Calculated properties

formula & symmetry & system & functional & remark & result \\
\hline
Ba2Cu2ThS5 & C2/m & - & r2SCAN+rVV10 & - & net magnetic moment μ 0.00 μB per atom \\
Ta2ZnGa2Al3 & P-4m2 & - & r2SCAN & - & net magnetic moment μ 0.00 μB per atom \\
Nb4FeP & P4/mcc & - & r2SCAN & - & bulk modulus K 194 GPa \\
CsTmZnTe3 (010) surface & Cmcm & - & r2SCAN+rVV10 & - & E_surf 0.30 J/m2 \\
FeCoB2 & Pmc21 & - & r2SCAN & - & ΔE_f -0.24 eV atom⁻¹ \\
rutile SnO2 & P42/mnm & F on O's site & a hydrogen-like model (on r2SCAN's band mass) & a hydrogen-like estimate & donor ionisation energy E_C − E_D calculated with HSE06 0.03 eV; HSE06 depth of the defect's deepest level from the nearer band edge 0.03 eV \\
Hf2B3 & Cmcm & - & LDA & - & bulk modulus K 242 GPa \\
AlGeO3 & P-31m & - & HSE06 & - & computed min. direct gap 5.04 eV \\
L12 Pt3In & - & - & r2SCAN+rVV10 & - & net magnetic moment μ 0.00 μB per atom \\
Hf3AlGe5 (001) surface & Amm2 & - & r2SCAN & - & E_surf 1.21 J/m2 \\
NiGa31Sb24As8 & Cm & - & HSE06 & - & computed band gap E_g 0.00 eV \\
Zn3BeTe4 & I-42m & - & r2SCAN+rVV10 & - & density 5.59 g/cm³; energy relative to competing phases 6 meV per atom; cohesive energy (E_coh) 2.88 eV atom⁻¹ \\